According to TASK, interstitial H at the interface between SiO2 and Si0.75Ge0.25(110) strained to the Si lattice (0.2-Å depth in Si0.75Ge0.25 relative to interface 1, 1 Si first neighbours at q = +1 versus 1 at q = -1) (remark: one site in one model; shallow levels aren't counted; its rebonding leaves an atom further out short of a bond; its depth differs with its charge) has an energetically favoured charge state with E_F at the top of the Si0.75Ge0.25 valence band of 1 e and a stable defect charge state at E_F = E_C of Si0.75Ge0.25 of -1 e.